| Crystal | Case | Theory | Remark | Change in transition-state energy from the clean surface, with both energies relative to the gas [eV] |
|---|---|---|---|---|
| reaction Ru(C2H5)Cp(CO)2* → Ru(C2H5)(CO)2* + (Cp)* on Ru(10-15) precovered with 1.8 (Cp) per nm² | lateral cell area: 1.69 nm² | r2SCAN+rVV10//rev-vdW-DF2 | the same calculation in rev-vdW-DF2 missed its lab check on clean surfaces' barriers; the barrier may be far too high, as the path may not begin at the reactant's lowest pose; DFT didn't follow the whole path; it binds differently on the clean surface; the clean surface's value is doubtful | 0.92 |
| HCOOH* → HCOO* + H* on Ir(111) at a MeCp precoverage of 1.9 nm⁻² | lateral cell area: 1.61 nm² | r2SCAN+rVV10//rev-vdW-DF2 | the same calculation in rev-vdW-DF2 missed its lab check on clean surfaces' barriers; the clean surface's cell may differ in width | -0.09 |
| H* release from Mo((CH3)3CN)2(N(CH3)2)2* to form Mo(CH3C(CH2)(CH3)N)((CH3)3CN)(N(CH3)2)2* on Mo(321) bearing a coadsorbed B layer of 16.2 atoms per nm² | lateral cell area: 1.67 nm² | rev-vdW-DF2 | this method missed its lab check on clean surfaces' barriers; the barrier may be far too high, as the path may not begin at the reactant's lowest pose; the clean surface was searched harder than the layer | 1.17 |
| HCOOH* → CHOH* + O* on Rh(211) at a MeCp precoverage of 1.7 nm⁻² | lateral cell area: 1.78 nm² | optB88-vdW//rev-vdW-DF2 | the same calculation in rev-vdW-DF2 missed its lab check on clean surfaces' barriers; the layer has a lower arrangement that the search missed; the clean surface's cell may differ in width | -0.11 |